First-principles data

a-Ta2O5 functionalized with OH at 4.7 groups/nm², O atom (bonded to H and C; donating an H bond to O) of intact adsorbed acetic acid, adsorbed at a surface density of 0.79 × 10¹⁴ per cm² | r²SCAN ΔSCF on r²SCAN+rVV10 geometries (remark: not checked against measurements; one small patch, and a learned potential made the glass; the surface is metastable, as it has a lower form; at best metastable, as a reacted form is lower) | O 1s binding energy shift relative to O bonded to H and C in gas-phase AcOH: -1.47 eV | O 1s CLS, initial-state component, relative to O bonded to H and C in AcOH(g): 0.26 eV | O 1s final-state shift referenced to the O bonded to C and H in AcOH(g): -1.73 eV
HfZrO4 (space group Pc), Ta on Hf's site next to Y on Zr's site, polar orthorhombic phase, Hf and Zr in alternate (001) planes, charge 0, atom: O with 1 Ta at 1.96 Å, 1 Zr at 2.16 Å and 1 Y at 2.19 Å, 2.0 Å from the defect | r²SCAN ΔSCF (remark: such values missed their lab check) | O 1s core-level shift relative to the same site in the perfect crystal: 0.08 eV | O 1s core-level binding energy shift relative to the average over O sites in the perfect crystal: -0.14 eV | initial-state component of the oxygen 1s XPS chemical shift, referenced to the same crystallographic site in the defect-free host: 0.07 eV | core-hole screening component of the oxygen 1s XPS chemical shift vs. the same crystallographic site in the defect-free crystal: 0.01 eV
aminated m-HfO2(001) (3.8 μ-NH2 nm⁻², 3.8 μ-OH nm⁻²), O atom (in C7H5CoO2; bonded to C, and to 2 Hf of the surface) of reacted CoCp(CO)2 (turned into C7H7CoNO2 (with NH2 from the slab, on Hf)), adsorbed at a surface density of 0.95 × 10¹⁴ per cm² | r²SCAN ΔSCF on r²SCAN+rVV10 geometries (remark: not checked against measurements; the surface is metastable, as it has a lower form; other products may be lower; less sure, as electrons probably drifted into a level that the hole pulls down) | core-level O 1s binding-energy shift (relative to O bonded to C in gaseous CoCp(CO)2): -2.68 eV | final-state (screening) part of the O 1s shift (relative to O bonded to C in gaseous CoCp(CO)2): -1.30 eV
amorphous InGaO_x (In/Ga = 2/1), O atom (neighbours Ga at 1.96 Å (which has 5 O), In at 2.11 Å (5 O), In at 2.19 Å (5 O); 2.8 Å from the defect) at an O vacancy holding one H (charge +1; as H on metal; the missing O was bonded to 2 In and 1 Ga; nearest metals Ga at 1.9 Å, In at 2.1 Å, In at 2.4 Å, Ga at 3.0 Å and In at 3.1 Å) | HSE06 ΔSCF on r²SCAN geometries (remark: not checked against measurements; a learned potential made the glass; without the cell's charged background, about 0.2 eV higher per unit of positive charge) | O 1s chemical shift in binding energy, referenced to the average of all O sites in the defect-free film: -0.32 eV
o-phase Hf0.5Zr0.5O2(100) on an amorphous SiO2 layer, O atom (bonded to 1 O at 1.45 Å, 1 Al at 1.98 Å and 1 Zr at 2.07 Å; bonded to the added Al; 1.6 Å into the orthorhombic Hf0.5Zr0.5O2 from the interface) at an O vacancy with 2 Al in place of Hf and Zr beside it (charge +2; 1.2 Å into the orthorhombic Hf0.5Zr0.5O2 from the interface) in a stack | r²SCAN ΔSCF on HSE06 geometries (remark: atoms' shifts narrowly missed their lab check; one small model of the interface; the alloy is an ordered stand-in; a final state kept from drawing electrons into an empty level) | XPS binding-energy shift of O 1s from the same atom's defect-free value: 3.43 eV
a-In–Ga–Zn–O with cation ratio In:Ga:Zn = 3:2:1, O atom (neighbours Ga at 1.79 Å (which has 4 O), Zn at 1.99 Å (5 O), In at 2.17 Å (6 O); 3.92 Å from the defect) at an O vacancy (charge 0; the missing O was bonded to 2 In, 1 Ga and 1 Zn; nearest metals In at 1.7 Å, Ga at 1.8 Å, Zn at 2.2 Å, In at 2.4 Å and In at 3.4 Å) | HSE06 ΔSCF on r²SCAN geometries (remark: not checked against measurements; a learned potential made the glass) | O 1s chemical shift in binding energy, referenced to the average of all O sites in the defect-free film: -0.36 eV
rutile germania, platinum dopant on a germanium site, charge 0, atom: O with 2 Ge at 1.86 to 1.89 Å and 1 Pt at 1.98 Å, 2.0 Å from the defect | PBEsol ΔSCF on r²SCAN geometries (remark: such values missed their lab check) | ΔBE(O 1s) vs. defect-free bulk: 0.05 eV
bare (0001)-oriented β-Si3N4 surface, O atom (in C5MoO5; bonded to C; one of 3 alike) of reacted Mo(CO)6 (split into C5MoO5 (on N and Si) and CO (on N and Si)), adsorbed at a surface density of 0.67 × 10¹⁴ per cm² | r²SCAN ΔSCF on r²SCAN+rVV10 geometries (remark: not checked against measurements; the surface is metastable, as it has a lower form; other products may be lower) | ΔE_B(O 1s) vs. O bonded to C in gas-phase molybdenum hexacarbonyl: -1.49 eV | initial-state part of the O 1s shift (relative to O bonded to C in gaseous hexacarbonylmolybdenum): -0.38 eV | final-state (screening) part of the O 1s shift (relative to O bonded to C in gaseous hexacarbonylmolybdenum): -1.11 eV
amorphous In-Ga-Zn oxide (In:Ga:Zn = 1:4:1), O atom (neighbours Zn at 1.88 Å (which has 4 O), Ga at 1.88 Å (4 O), Ga at 1.90 Å (5 O); 2.03 Å from the defect) at an O vacancy (charge +2; the missing O was bonded to 1 In, 2 Ga and 1 Zn; nearest metals Ga at 1.9 Å, Zn at 2.2 Å, In at 2.3 Å, Ga at 2.4 Å and Ga at 3.5 Å) | HSE06 ΔSCF on r²SCAN geometries (remark: not checked against measurements; a learned potential made the glass; includes a lasting rearrangement of the glass; without the cell's charged background, about 0.2 eV higher per unit of positive charge) | O 1s chemical shift in binding energy, referenced to the average of all O sites in the defect-free film: 0.23 eV
a-HfO2 on a-SiO2, O atom (bonded to 1 Si at 1.67 Å and 2 Hf at 2.03 to 2.25 Å; 2.9 Å from the defect's centre; 0.2 Å into the amorphous SiO2 from the interface) at an O vacancy with added F (charge +1; 1.2 Å into the amorphous HfO2 from the interface) in a stack | HSE06 ΔSCF (remark: atoms' shifts narrowly missed their lab check; one small model of the interface; includes a wider rearrangement of the stack; includes this model's interface dipole) | oxygen 1s binding energy minus its average over the interior of the amorphous HfO2 lacking the defect: 1.39 eV
uncovered (111) face of iridium, O atom (bonded to 3 Ir of the surface) of the adsorbed product of the step OMe* → O* + CH3* (earlier: OMe is adsorbed alone), adsorbed at a surface density of 0.98 × 10¹⁴ per cm² | r²SCAN ΔSCF on r²SCAN+rVV10 geometries (remark: not checked against measurements; the product may have lower forms) | core-level O 1s binding-energy shift (relative to O bonded to H and C in gaseous MeOH, after adding the adsorbate-free surface's work function): -3.43 eV | initial-state part of the O 1s shift (relative to O bonded to H and C in gaseous MeOH, after adding the adsorbate-free surface's work function): 2.49 eV | final-state (screening) part of the O 1s shift (relative to O bonded to H and C in gaseous MeOH, after adding the adsorbate-free surface's work function): -5.92 eV
a-In–Ga–Zn–O with cation ratio In:Ga:Zn = 3:1:2, O atom (of a hydroxyl; neighbours Zn at 2.11 Å (which has 4 O), In at 2.17 Å (5 O), In at 2.34 Å (6 O); H at 0.980 Å; 0.98 Å from the defect) at interstitial H (charge +1; as a hydroxyl; nearest metals Zn at 2.4 Å, In at 2.5 Å, Zn at 2.7 Å, In at 2.8 Å and Ga at 2.8 Å) | HSE06 ΔSCF on r²SCAN geometries (remark: a learned potential made the glass; without the cell's charged background, about 0.2 eV higher per unit of positive charge) | O 1s chemical shift in binding energy, referenced to the average of all O sites in the defect-free film: 2.05 eV
uncovered (111) face of aluminum, O atom (in CO; bonded to C) of the adsorbed product of the step CoCp(CO)2 → Co(C5H5)(CO)* + CO*, adsorbed at a surface density of 0.91 × 10¹⁴ per cm² | RPBE ΔSCF on r²SCAN+rVV10 geometries (remark: not checked against measurements; the product may have lower forms) | E_B(O 1s) plus adsorbate-free surface work function, minus E_B of O bonded to C in gaseous CoCp(CO)2: -2.37 eV
a-In–Ga–Zn–O with cation ratio In:Ga:Zn = 2:1:1, O atom (neighbours Ga at 1.93 Å (which has 4 O), Zn at 1.95 Å (4 O), In at 2.14 Å (6 O); 2.53 Å from the defect) at an O vacancy holding one H (charge -1; as H on metal; the missing O was bonded to 1 In, 1 Ga and 1 Zn; nearest metals Zn at 1.5 Å, Ga at 1.8 Å, In at 2.0 Å, Ga at 2.7 Å and Zn at 3.5 Å) | LAK ΔSCF on r²SCAN geometries (remark: not checked against measurements; a learned potential made the glass; the structure isn't a minimum in HSE06; it may ionize in a larger cell; metals trap two of the electrons, and in HSE06 such forms are almost never as stable as charge +1; without the cell's charged background, about 0.2 eV higher per unit of positive charge) | O 1s chemical shift in binding energy, referenced to the average of all O sites in the defect-free film: -0.66 eV
bare Rh(111), O atom (bonded to N) of intact adsorbed Co(CO)3(NO), coverage 1.01 per nm² | r²SCAN ΔSCF on r²SCAN+rVV10 geometries (remark: not checked against measurements; at best metastable, as a reacted form is lower; a charge-transfer final state, so the main line may lie higher) | O 1s BE shift (after adding the work function of the surface without adsorbates, reference: O attached to N in Co(CO)3(NO) vapor): -2.41 eV | O 1s BE shift due to final-state effects, referenced to O bound to N in Co(CO)3(NO) vapor (WF of the adsorbate-free surface added to the BE): -2.76 eV
amorphous In-Ga-Zn oxide (In:Ga:Zn = 5:1:6), O atom (neighbours Zn at 1.90 Å (which has 4 O), Zn at 2.01 Å (5 O), In at 2.06 Å (5 O); 3.16 Å from the defect) at an O vacancy holding one H (charge -1; as H on metal; the missing O was bonded to 3 In and 1 Zn; nearest metals Zn at 1.7 Å, In at 1.9 Å, In at 2.7 Å, Zn at 3.1 Å and In at 3.2 Å) | HSE06 ΔSCF on r²SCAN geometries (remark: not checked against measurements; a learned potential made the glass; metals trap two of the electrons, and in HSE06 such forms are almost never as stable as charge +1; without the cell's charged background, about 0.2 eV higher per unit of positive charge) | O 1s chemical shift in binding energy, referenced to the average of all O sites in the defect-free film: -1.02 eV
uncovered (111) face of copper, O atom (bonded to C and Al, and to Cu of the surface; one of 2 alike) of intact adsorbed Al(OMe)3, adsorbed at a surface density of 1.14 × 10¹⁴ per cm² | RPBE ΔSCF on r²SCAN+rVV10 geometries (remark: not checked against measurements) | core-level O 1s binding-energy shift (relative to O bonded to C and Al in gaseous Al(OMe)3, after adding the adsorbate-free surface's work function): -1.75 eV
a-HfO2 on a-InGaZn4O7, O atom (bonded to 1 H at 0.97 Å and 2 Hf at 2.13 to 2.18 Å; bonded to the added H; 4.4 Å into the amorphous HfO2 from the interface) at an O vacancy with added H (charge +3; 5.1 Å into the amorphous HfO2 from the interface) in a stack | HSE06 ΔSCF (remark: atoms' shifts narrowly missed their lab check; one small model of the interface; includes a wider rearrangement of the stack; atoms move off their sites; the passivant doesn't stay bonded at the defect; the defect has rebonded away from its first site) | oxygen 1s binding energy minus its average over the interior of the amorphous HfO2 lacking the defect: 2.22 eV
α-cristobalite SiO2(101) with 2.4 OSiMe3 and 2.4 OH per nm², O atom (in a molecule with no bond to the surface; bonded to C; accepting an H bond from O) of intact adsorbed EtCOOH, coverage 0.61 per nm² | r²SCAN ΔSCF on r²SCAN+rVV10 geometries (remark: not checked against measurements; one of several forms of this termination; at best metastable, as a reacted form is lower) | core-level O 1s binding-energy shift relative to O bonded to C in gaseous EtCOOH: -1.04 eV | initial-state part of the O 1s shift (relative to O bonded to C in gaseous EtCOOH): 0.08 eV | final-state (screening) part of the O 1s shift (relative to O bonded to C in gaseous EtCOOH): -1.12 eV
a-Al2O3 on a-In3GaZn2O8, O atom (bonded to 1 Al at 1.86 Å and 2 In at 2.02 to 2.15 Å; 4.6 Å from the defect's centre; 0.6 Å into the amorphous In3GaZn2O8 from the interface) at an O vacancy (charge 0; 1.2 Å into the amorphous Al2O3 from the interface) in a stack | r²SCAN ΔSCF on HSE06 geometries (remark: atoms' shifts narrowly missed their lab check; one small model of the interface) | oxygen 1s binding energy minus its average over the interior of the amorphous In3GaZn2O8 lacking the defect: -0.39 eV
film of SiO2 on (001) Si0.5Ge0.5 fully strained to Si, O atom (bonded to 2 Si at 1.63 to 1.65 Å with an angle of 132°; 3.3 Å from the defect's centre; 1.8 Å into the amorphous SiO2 from the interface) at an O vacancy (charge 0; 0.4 Å into the Si0.5Ge0.5 from the interface) in a stack | r²SCAN ΔSCF on HSE06 geometries (remark: atoms' shifts narrowly missed their lab check; one small model of the interface; the alloy is an ordered stand-in) | oxygen 1s binding energy minus its average over the interior of the amorphous SiO2 lacking the defect: -0.78 eV
GaN(10-10), with one NH2 on each top Ga and one H on each top N, O atom (in C2H3O2, which has no bond to the surface; bonded to C; accepting 2 H bonds from N; one of 2 alike) of reacted acetic acid (split into C2H3O2 (with no bond to the surface) and H (on N)), coverage 1.01 per nm² | HSE06 ΔSCF on r²SCAN+rVV10 geometries (remark: not checked against measurements; other products may be lower) | E_B(O 1s) − E_B(O 1s, O bonded to C in AcOH gas): -3.29 eV
bare Si0.5Ge0.5(100), with buckled dimers (p(2×2)), O atom (bonded to C) of intact adsorbed CO2, coverage 0.82 per nm² | PBEsol ΔSCF on r²SCAN+rVV10 geometries (remark: not checked against measurements; one random arrangement of the alloy; less sure, as electrons probably drifted into a level that the hole pulls down) | E_B(O 1s) − E_B(O 1s, O bonded to C in CO2 gas): -5.30 eV
hydroxylated monoclinic ZrO2(001), with 7.5 bridging OH per nm², O atom (in C7H12HfNO; bonded to H and Hf, and to Zr of the surface) of the adsorbed product of the step O-Hf(C5H5)(NMe2)2* + H2O → O-Hf(C5H5)(NMe2)(OH)* + HNMe2 (earlier: HfCp(NMe2)3 binds at O-H and loses NMe2 as HNMe2), coverage 0.93 per nm² | PBEsol ΔSCF on r²SCAN+rVV10 geometries (remark: not checked against measurements; the product may have lower forms) | O 1s core-level shift with respect to O bound to 2 H atoms in gaseous H2O: -3.08 eV
Al2O3-on-GaN heterostructure with (0001) substrate orientation, O atom (bonded to 1 H at 0.97 Å and 2 Al at 1.81 to 2.01 Å; bonded to the added H; 2.9 Å into the amorphous Al2O3 from the interface at the Ga face (0001) of GaN) at interstitial H (charge +1; 2.6 Å into the amorphous Al2O3 from the interface at the Ga face (0001) of GaN) in a stack | HSE06 ΔSCF (remark: atoms' shifts narrowly missed their lab check; one small model of the interface; the glass has partly ordered) | oxygen 1s binding energy minus its average over the interior of the amorphous Al2O3 lacking the defect: 1.95 eV
a-ZrO2 on a-SiO2, O atom (bonded to 2 Si at 1.62 to 1.63 Å and 1 Zr at 2.73 Å; 3.8 Å from the defect's centre; 0.7 Å into the amorphous SiO2 from the interface) at interstitial H (charge -1; 0.4 Å into the amorphous SiO2 from the interface) in a stack | PBEsol ΔSCF on HSE06 geometries (remark: atoms' shifts narrowly missed their lab check; one small model of the interface; includes a wider rearrangement of the stack) | XPS binding-energy shift of O 1s from the same atom's defect-free value: -0.67 eV | O 1s ΔBE, initial-state part (with defect minus without, same atom): -0.75 eV | final-state relaxation contribution to the O 1s BE shift vs. the same atom with no defect: 0.08 eV
a-In–Ga–Zn–O with cation ratio In:Ga:Zn = 1:3:2, O atom (neighbours Ga at 1.86 Å (which has 4 O), Ga at 1.92 Å (4 O), In at 2.12 Å (5 O); 2.67 Å from the defect) at an O vacancy holding one H (charge +1; as H on metal; the missing O was bonded to 2 In, 1 Ga and 1 Zn; nearest metals In at 2.0 Å, Zn at 2.1 Å, In at 2.4 Å, Ga at 3.0 Å and Ga at 3.3 Å) | LAK ΔSCF on r²SCAN geometries (remark: not checked against measurements; a learned potential made the glass; without the cell's charged background, about 0.2 eV higher per unit of positive charge) | O 1s chemical shift in binding energy, referenced to the average of all O sites in the defect-free film: 0.68 eV
amorphous GaZnO_x (Ga/Zn = 1/1), O atom (neighbours Ga at 1.81 Å (which has 4 O), Zn at 1.89 Å (4 O), Zn at 1.95 Å (4 O); 2.65 Å from the defect) at interstitial H (charge -1; as H on metal; nearest metals Zn at 1.6 Å, Zn at 1.7 Å, Ga at 2.8 Å, Ga at 3.3 Å and Zn at 3.4 Å) | LAK ΔSCF on r²SCAN geometries (remark: not checked against measurements; a learned potential made the glass; usually not the lowest form at this charge; includes a lasting rearrangement of the glass; without the cell's charged background, about 0.2 eV higher per unit of positive charge) | O 1s chemical shift in binding energy, referenced to the average of all O sites in the defect-free film: -0.36 eV
Al2O3-covered Ge(001), O atom (bonded to 3 Al at 1.70 to 1.87 Å; 2.5 Å from the defect's centre; 3.1 Å into the amorphous Al2O3 from the interface) at an O vacancy (charge 0; 3.5 Å into the amorphous Al2O3 from the interface) in a stack | PBEsol ΔSCF on HSE06 geometries (remark: atoms' shifts narrowly missed their lab check; one small model of the interface) | oxygen 1s binding energy minus its average over the interior of the amorphous Al2O3 lacking the defect: -0.58 eV | initial-state O 1s CLS vs. the mean line of the defect-free a-Al2O3 interior: -0.47 eV | final-state term in ΔE_B(O 1s), taking the interior mean of the defect-free amorphous Al2O3 as zero: -0.11 eV
amorphous GaZnO_x (Ga/Zn = 2/1), random atom, no defects introduced | LAK ΔSCF on r²SCAN geometries (remark: not checked against measurements; a learned potential made the glass) | shift in O 1s core-electron binding energy (ΔCEBE) from the O average of the film without defects, maximum of 64 sites: 0.75 eV | O 1s ΔBE spread (1σ over 64 sites): 0.46 eV | average O 1s BE shift for the 30 sites with 2 Ga and 1 Zn nearest neighbors (vs. the O mean in the defect-free film): 0.02 eV | average O 1s BE shift for the 4 sites with 2 Ga and 2 Zn nearest neighbors (vs. the O mean in the defect-free film): 0.06 eV | O 1s core-level shift (CLS) averaged over the 18 sites with 3 Ga as bonded neighbours and referenced to the mean O binding energy in the defect-free film: 0.44 eV | average O 1s BE shift for the 7 sites with 1 Ga and 2 Zn nearest neighbors (vs. the O mean in the defect-free film): -0.69 eV
OH-terminated anatase TiO2(001) (4.7 terminal OH nm⁻²), O atom (bonded to C and Si; accepting an H bond from O) of intact adsorbed Si(nPr)(OMe)3, adsorbed at a surface density of 0.78 × 10¹⁴ per cm² | HSE06 ΔSCF on r²SCAN+rVV10 geometries (remark: not checked against measurements; the real surface's full reconstruction is left out) | core-level O 1s binding-energy shift (relative to O bonded to C and Si in gaseous Si(nPr)(OMe)3): -0.08 eV
amorphous GaZnO_x (Ga/Zn = 5/1), O atom (neighbours Ga at 1.78 Å (which has 4 O), Ga at 1.83 Å (6 O); 3.28 Å from the defect) at an O vacancy holding one H (charge +1; as H on metal; the missing O was bonded to 3 Ga; nearest metals Ga at 1.6 Å, Ga at 1.9 Å, Ga at 3.0 Å, Ga at 3.2 Å and Ga at 3.6 Å) | LAK ΔSCF on r²SCAN geometries (remark: not checked against measurements; a learned potential made the glass; includes a lasting rearrangement of the glass; without the cell's charged background, about 0.2 eV higher per unit of positive charge) | O 1s chemical shift in binding energy, referenced to the average of all O sites in the defect-free film: -1.25 eV